DFT results

r2SCAN meta-GGA run on RbNi2P2 (space group Cmcm) finished: modulus of rigidity (G) = 26 GPa, tensile modulus = 66 GPa
r2SCAN meta-GGA run on Lu2W3O12 (space group Pm) finished: crystallographic density Dx = 4.60 g/cm3, energy above the convex hull of competing phases = 63 meV atom⁻¹, cohesion energy = 6.69 eV per atom
Boltzmann equation in the hybrid HSE06 run on Sr3IrO6 (space group P21/c) finished: proportion of lattice thermal conductivity due to interband phonon tunnelling at 300 K (Boltzmann transport, HSE06) = 19.14 %, avg. phonon linewidth/frequency (300 K, BTE, HSE06) = 3.78 %
Boltzmann equation in r2SCAN run on CuPt-ordered GaAlAs2, temperature: 300 finished: average κL (r2SCAN, 300 K) = 42.8 W/m·K, 300 K lattice thermal conductivity (LTC) in the lowest-κ direction from r2SCAN Boltzmann transport calculations = 38.16 W/m·K, ratio of maximum to minimum directional lattice thermal conductivity at 300 K from the Boltzmann transport equation with the r2SCAN functional = 1.18, mean fractional phonon linewidth at T = 300 K from r²SCAN Boltzmann transport calculations = 0.30 %, relative coherence contribution to the lattice thermal conductivity at 300 K (BTE, r2SCAN) = 0.00 % [expt.: Al0.5Ga0.5As (alloy, F-43m): thermal conductivity 11 W/(m K) (alloy)]
r2SCAN meta-GGA run on TaFeAs (space group F-43m), (111)-oriented surface, NSP calculation (remark: may be polar) finished: surface energy σ = 2.3 J m-2
r2SCAN meta-GGA run on GeSi2N2 (space group Cmc21), (310)-oriented surface finished: surface energy σ = 1.7 J m-2
r2SCAN meta-GGA run on SrCa3O4 (space group Pm-3m), (100)-oriented surface finished: surface energy σ = 0.7 J m-2
DFT (PBEsol) run on CsTa6S8 (space group P-6) finished: formation energy from the elements = -1.1 eV per atom
r2SCAN+rVV10 run on Li17Mg5Pd7Ge7Te4 (space group R3m) finished: hyperbolic bandwidth = 0.00 eV, CIELAB chroma C*ab = 18, CIE L* = 48, color coordinate a* = 4, CIE b* = -18, lowest principal plasma energy = 0.15 eV
r2SCAN meta-GGA run on Ni5Be3GeSi (space group R3m) finished: V/N = 10 Å3/atom
r2SCAN+U run on CuHg3O4 (space group P21/c) finished: V/N = 15 Å3/atom
r2SCAN meta-GGA run on Ba2InNbO6 (space group Fm-3m) finished: B0 = 157 GPa
r2SCAN+rVV10 run on NaPbAt3 (space group Imm2), (103)-oriented surface finished: surface energy σ = 0.2 J m-2
r2SCAN+rVV10 run on Mg4Se3S (space group P63/mmc) finished: magnetic moment = 0.0 μB per atom
HSE06+D3 run on PoO2 (space group Pbca) finished: formation energy from the elements = -1.0 eV per atom [expt.: PoO2 (Fm-3m): formation enthalpy -60 kcal/mol, or -0.867 eV/atom (298 K)]
r2SCAN+rVV10 run on Hg2PtSnSe4 (space group I-4) finished: V/N = 28 Å3/atom
DFT (PBEsol) run on Pd2Al (space group Fm-3m), (331)-oriented surface finished: electron work function = 4.7 eV
HSE06 hybrid DFT run on Co4Ga2O9 (space group P-3c1), temperature: 300 finished: c-axis lattice thermal conductivity at 300 K from the Boltzmann transport equation with HSE06 = 27.77 W/m·K
r2SCAN meta-GGA run on LiBiS2 (space group P3m1) finished: formation energy from the elements = -0.8 eV per atom
DD-r2SCANH with spin-orbit coupling run on InAlN2 (space group P-4m2) finished: calculated Eg = 2.7 eV [expt.: Al0.5In0.5N (alloy, wurtzite, P63mc): optical gap 2.56 eV (film, sputtered on sapphire, degenerate n-type 10^20-10^21 cm-3, Burstein-Moss shifted)]
HSE06 hybrid DFT run on HfMo3O8 (space group P3m1), temperature: 300 finished: κph at 300 K along the most thermally conductive direction, from the BTE at the HSE06 level = 15.77 W/m·K, directionally averaged lattice thermal conductivity κL of the isotopically pure crystal at 300 K from the HSE06 phonon BTE = 14.62 W/m·K, τ_4ph⁻¹/τ_tot⁻¹ for heat-carrying phonons at T = 300 K (HSE06, Boltzmann equation) = 2.8 %, Λ50 at 300 K (phonon BTE, HSE06) = 65.5 nm, κ_lat (a axis, 300 K, HSE06 BTE) = 15.77 W/m·K, lattice thermal conductivity κb at 300 K from HSE06 BTE calculations = 15.77 W/m·K
r2SCAN meta-GGA run on KBeSb (space group P63/mmc), (11-23)-oriented surface finished: surface energy σ = 0.5 J m-2
r2SCAN+rVV10 run on inverse perovskite LiSrH3 finished: calculated min. direct gap = 3.42 eV
r2SCAN meta-GGA run on KTaSb2O6 (space group Pa-3) finished: magnetic moment = 0.0 μB per atom
DD-r2SCANH with spin-orbit coupling run on BiNbO4 (space group P2/c) finished: bandgap difference (lowest direct − fundamental, DD-r2SCANH) = 0.00 eV
Boltzmann equation in the hybrid HSE06 run on MgAl2SiP4 (space group Pmn21), temperature: 300, grain: 20 finished: orientationally averaged κph at T = 300 K from the BTE with HSE06 force constants = 34.77 W/m·K, lowest principal lattice thermal conductivity (LTC) at 300 K from an HSE06 phonon BTE calculation = 34.61 W/m·K, highest-to-lowest directional ratio of lattice thermal conductivity κl at 300 K obtained by solving the BTE with HSE06 = 1.01, avg. phonon linewidth/frequency (300 K, BTE, HSE06) = 0.46 %, proportion of lattice thermal conductivity due to interband phonon tunnelling at 300 K (Boltzmann transport, HSE06) = 0.50 %, directionally averaged HSE06 κL at 300 K with 20 nm grains = 6 W/m·K
r2SCAN+rVV10, from the optical spectrum run on InW2O6 (space group Fm-3m) finished: plasma frequency of the Drude term = 4.92 eV
derived from Berry phases for the Born charges (r2SCAN+U) run on Ca2CrVO6 (space group P21/c) finished: maximum principal-axis Born charge Z* for V = 8.71 e
r2SCAN+U+rVV10 run on delafossite CuScO2 (space group R-3m) finished: modulus of rigidity (G) = 46 GPa, tensile modulus = 126 GPa
r2SCAN meta-GGA run on ZrBeSi (space group P63/mmc) finished: V/N = 15 Å3/atom
HSE06 hybrid DFT run on Li2Ti4O9 (space group P3c1) finished: V/N = 10 Å3/atom
r2SCAN+rVV10 run on K2BaTe (space group I4/mmm) finished: formation energy from the elements = -1.0 eV per atom